{"formula": "gold gallium sulfide (AuGaS2)", "sg": "I-42d, No. 122", "xc": "HSE06", "calculated direct band gap [eV]": 1.000}
{"formula": "β-Si3N4", "case": "shear strain of +2.25% between the [0001] and [11-20] directions", "xc": "GGA-PBEsol", "wavenumber of the lowest-lying optical phonon at the Brillouin zone centre (negative if imaginary) [cm-1]": 174.0}